First-principles data

Within DFT (PBE), GaAlBN3 [P3m1] is found to have a hole effective mass m_h* harmonically averaged over directions of 0.571 m_e.
As measured, TiO2 (anatase, I41/amd) has a hole mass of 0.8 m_e. α-PbO2-type titanium dioxide was studied in DFT (PBE), where its hole effective mass m_h* harmonically averaged over directions equals 1.523 m_e.
ZnBi2SiO6 [R3] was studied in r2SCAN meta-GGA, where its hole effective mass m_h* harmonically averaged over directions equals 1.320 m_e.
Within DFT (PBEsol), Sc₂AlN₃ [P3̄m1] (remark: doubtful: the gap is so narrow that the bands may be inverted) is found to have a hole effective mass m_h* harmonically averaged over directions of 0.437 m_e.
Within r2SCAN meta-GGA, KAsO₂ (potassium arsenite) [R3̄m] is found to have a hole effective mass m_h* harmonically averaged over directions of 1.891 m_e.
Within r2SCAN meta-GGA, TaNbO5 [P2/m] (+1% biaxial strain in the (100) plane, other dimensions held) is found to have a hole effective mass m_h* harmonically averaged over directions of 1.760 m_e, a strain-induced change in total energy of 2.957 meV atom⁻¹ and a ⟨σ_∥⟩ (tension positive) of 4.274 GPa.
Within BLYP, MgZn₄S₅ [R3m] (pressurized to 4 GPa) is found to have a hole effective mass m_h* harmonically averaged over directions of 0.450 m_e.
Within DFT (PBEsol), NdOBr (neodymium oxybromide) [Cmme] (remark: doubtful: the gap is so narrow that the bands may be inverted) is found to have a hole effective mass m_h* harmonically averaged over directions of 8.383 m_e.
Within r2SCAN meta-GGA, Ge₄SSe₇ [C2] ((010) plane strained biaxially by +1.5%) (remark: doubtful) is found to have a hole effective mass m_h* harmonically averaged over directions of 0.548 m_e.
AlSi₂TaO₈ [I4̄m2] was studied in DFT (PBE), where its hole effective mass m_h* harmonically averaged over directions equals 1.997 m_e.
MgGe₂ZrO₅ [P3m1] ((0001) plane strained biaxially by -0.75%) was studied in r2SCAN meta-GGA, where its hole effective mass m_h* harmonically averaged over directions equals 4.405 m_e.
Within DFT-LDA, CdZn₄Se₅ [I4̄m2] ((001) plane strained biaxially by +2.4%) is found to have a hole effective mass m_h* harmonically averaged over directions of 0.187 m_e, a strain-induced change in total energy of 5.941 meV atom⁻¹ and a ⟨σ_∥⟩ (tension positive) of 1.695 GPa.
strontiofluorite (strontium fluoride) ((001) plane strained biaxially by +0.5%) was studied in PBE+D3(BJ) (remark: doubtful), where its hole effective mass m_h* harmonically averaged over directions equals 2.260 m_e.
Within DFT-LDA, Mg₆O₅S [P2/m] (remark: doubtful) is found to have a hole effective mass m_h* harmonically averaged over directions of 0.547 m_e.
Zr3HfO8 [Pmm2] was studied in DFT (PBEsol) (remark: doubtful), where its hole effective mass m_h* harmonically averaged over directions equals 1.721 m_e.
Within DFT-LDA, AgTaO3 [R-3c] (-1.5% uniaxial strain along [0001]) is found to have a hole effective mass m_h* harmonically averaged over directions of 1.937 m_e, a strain-induced change in total energy of 1.422 meV atom⁻¹ and a longitudinal stress in uniaxial tension (+) or compression (−) of -2.562 GPa.
CaSnO₃ (calcium stannate) [R3̄] was studied in rSCAN (remark: doubtful), where its hole effective mass m_h* harmonically averaged over directions equals 2.230 m_e.
Within DFT (PBE), Pb4HgS4Se [Cm] (remark: doubtful) is found to have a hole effective mass m_h* harmonically averaged over directions of 0.306 m_e.
Experimentally, TlCl (Pm-3m) has a hole mass of 0.98 m_e (along perpendicular to [100], polaron mass, X point, perpendicular to 100, cyclotron resonance). Within r2SCAN meta-GGA, B2 thallium chloride is found to have a hole effective mass m_h* harmonically averaged over directions of 0.445 m_e.
In₈TeSeS₆ [Cm] (-1.5% biaxial strain parallel to (010), zero out-of-plane strain) was studied in r2SCAN meta-GGA, where its hole effective mass m_h* harmonically averaged over directions equals 0.799 m_e.
SiGe3C4 [P-43m] (+2% uniaxial strain along [001]) was studied in GFN1-xTB (tight binding) (remark: doubtful), where its hole effective mass m_h* harmonically averaged over directions equals 0.709 m_e.
Sc5GaN6 [C2/m] (on the lattice of Sc5InN6) was studied in DFT (PBEsol), where its hole effective mass m_h* harmonically averaged over directions equals 0.428 m_e.
Within DFT-LDA, AlGaO₃ [R3c] (+1% strain along the [0001] axis, no transverse cell relaxation) is found to have a hole effective mass m_h* harmonically averaged over directions of 1.435 m_e, a strain-induced change in total energy of 0.985 meV atom⁻¹ and a longitudinal stress in uniaxial tension (+) or compression (−) of 4.080 GPa.
Pb₃ZrTi₂O₉ [Pm] (sheared by +1.5% between the [100] and [010] axes) was studied in r2SCAN meta-GGA (remark: doubtful), where its hole effective mass m_h* harmonically averaged over directions equals 0.559 m_e.
B4N3P [R-3m] (+1.5% shear strain between [1-100] and [11-20]) was studied in DFT-LDA (remark: doubtful), where its hole effective mass m_h* harmonically averaged over directions equals 1.020 m_e.
An isolated sheet of Sb₂Se₂Te (biaxially strained in plane by +1.6%) was studied in GLLB-SC, where its hole effective mass m_h* harmonically averaged over directions equals 0.517 m_e.
Within DFT (PBEsol), GaAl₂N₃ [P3m1] (sheared by +1.5% between the [112̄0] and [11̄00] axes) (remark: doubtful) is found to have a hole effective mass m_h* harmonically averaged over directions of 0.630 m_e.
Within mBJ, KAgSeO₆ [P312] (pressurized to 12 GPa) (remark: doubtful) is found to have a hole effective mass m_h* harmonically averaged over directions of 3.797 m_e.
Within GLLB-SC, TiSi₃O₈ [P3] (pressurized to 1.5 GPa) (remark: doubtful) is found to have a hole effective mass m_h* harmonically averaged over directions of 2.424 m_e.
Within r2SCAN+D3(BJ), In3Ga2AlSb6 [C2] is found to have a hole effective mass m_h* harmonically averaged over directions of 0.070 m_e.
ZrSiC₂ [P3m1] was studied in LAK, where its hole effective mass m_h* harmonically averaged over directions equals 0.806 m_e.
Within TPSS, Zr₃Si₃N₈ [R3] is found to have a hole effective mass m_h* harmonically averaged over directions of 1.498 m_e.